Formula	Space group	Case	Method	Result	expt.
Y2Sc2Cu4O4Te3Se	I4mm	-	SevenNet-0 (machine-learned potential)	ω_max(Γ) of the simulation cell 530.2 1/cm	-
C40 CrSi2	P6222	W substituting for Cr, 1 in 9	HISS	calculated max. energy gap near EF 1.698 eV; calculated E_gap (HOMO-LUMO) 1.698 eV	undoped CrSi2 (C40 hexagonal, P6222): band gap = 0.35 eV (indirect)